TaSi2 (P6222), slip by 1/3[2-1-10] on (01-10), between atomic planes 0.66 Å apart by LDA on r2SCAN geometries (remark: not checked against measurements) => unstable stacking-fault energy, relaxed only along the normal 3060 mJ/m²
NbP (niobium phosphide) (I4_1md), glide by [1-10] on the (001) slip plane, d = 1.91 Å between the atomic planes on either side of the cut by RPBE on r2SCAN geometries (remark: not checked against measurements) => unstable stacking-fault energy, relaxed only along the normal 1483 mJ/m²